DFT results

CdSnI₂Br₂ (C2/m) was studied in HSE06@PBE, where its calculated band gap equals 2.4 eV.